Calculated properties

DFT-LDA predicts that Tl2VCS (11-20) (space group P-6m2) (5.1 Å film) has a density of states within about 0.2 eV of the Fermi level of 0.753 states/eV per atom and a spin polarisation near the Fermi level of 71.22 %.